First-principles data

At the r2SCAN meta-GGA level, the (101) surface plane of Na3MgHP2O8 [P-1] (terminated by half a layer of NaH, with NaO beneath) shows a filled surface states above valence top of 0.16 eV and a tensile surface stress averaged over directions of 0.7 N/m.
According to r2SCAN meta-GGA, the (100) surface plane of beta-manganese(II) selenide (terminated by half a layer of Mn, with Se beneath) has a filled surface states above valence top of 1.02 eV and a tensile surface stress averaged over directions of -1.0 N/m.
According to r2SCAN meta-GGA, the (100) surface plane of Y2MoO6 [P4_2/mnm] (O-terminated, with 2 O beneath) has a filled surface states above valence top of 0.23 eV and a tensile surface stress averaged over directions of -0.1 N/m.
According to r2SCAN meta-GGA, the (010) surface plane of yttrium oxytungstate [P2_12_12_1] (Y-terminated, with O beneath) has a filled surface states above valence top of 0.23 eV, an empty surface states below conduction bottom of 0.10 eV and a tensile surface stress averaged over directions of -2.6 N/m.